First-principles data

* SiTe2 (I-42d), carriers: electrons: full matrix elements in PBEsol, on HSE06's bands μe from full e–ph matrix elements 64 cm² V⁻¹ s⁻¹